{"formula": "orthorhombic Al₃ErC₃", "sg": "Pnma", "xc": "r2SCAN meta-GGA", "mass density [g cm⁻³]": 5.48, "energy above the convex hull of competing phases [meV atom⁻¹]": -117}